Computed values

Formula; Space group; Method; Result
SrCuSn2Ge; I4mm; anisotropic Eliashberg theory in PBEsol; critical temperature within the anisotropic Migdal–Eliashberg formalism 0.0 K
ZrSnPo; P4/nmm; DFT-r2SCAN; mean atomic volume 25.9 Å^3/atom
PbPtO2; Imma; DFT-r2SCAN; net magnetization 0.00 μ_B/atom
BaSr4Au2O8; I4/mmm; DFT-r2SCAN; net magnetization 0.00 μ_B/atom
SrMgAu; Pnma; DFT-r2SCAN; net magnetization 0.00 μ_B/atom
Cu2AsPS2; C222_1; r²SCAN, of the electrons alone; "optical index n 3.693; Δn 0.149"
La3Yb; Pm-3m; DFT-PBEsol; "ωln 6.9 meV; λL (clean limit) 61 nm; coherence length ξ of the defect-free superconductor 66 nm; superconducting gap anisotropy on the Fermi surface 36 %; λep⟨(ħω)²⟩ 53 meV²; μ₀H_c(0 K) 58 mT"
YbCoIn5; P4/mmm; DFT-PBEsol; "resistivity anisotropy ρ_max/ρ_min 1.59; smallest principal value of the phonon-limited resistivity tensor at 300 K 11.33 μΩ-cm; line resistivity at 8 nm linewidth and 300 K (square cross-section) 25.9 μΩ-cm; Drude relaxation time at 300 K 23.4 fs; plasma frequency (PBEsol) 4.03 eV; electron-phonon resistivity at 77 K in the Ziman approximation 2.46 μΩ-cm"
RaNbO3; R-3m; isotropic Eliashberg theory in PBEsol; isotropic Eliashberg Tc 0.0 K
zirconium diphosphide; Pnma; DFT-r2SCAN; "planar-surface αs 51 %; plasmonic figure of merit −ε′/ε″ at 633 nm 0.00; reflectivity at 633 nm 46 %; absolute reflectance anisotropy between polarizations at 633 nm 4 points; Ep,mid/Ep,max of the three principal plasma energies 0.96"
SrZn2; P6/mmm; DFT-r2SCAN; "ρ 4.84 g/cm^3; E_hull (compound itself excluded from the hull) -10 meV/atom; energy of cohesion 1.83 eV/atom; density of states at the Fermi level 0.70 per eV per atom"
CH2N2; P2_1; DFT-r2SCAN; "electronic dielectric constant 3.33; lowest Γ-point optical vibrational wavenumber 128 cm⁻¹; highest Γ-point phonon frequency including LO–TO splitting 3642 cm⁻¹; average frequency of the IR-active modes 206 cm⁻¹"
SrMg4Sn3; P4/mmm; DFT-r2SCAN; E_form -0.41 eV/atom
Mg2OsH6; Fm-3m; r²SCAN+D3; mean atomic volume 8.0 Å^3/atom
La2PBr2; P-3m1; linear response in r²SCAN; electron-phonon interaction constant λ 0.27
ScP5; P21/m; DFT-r2SCAN; mean atomic volume 18.7 Å^3/atom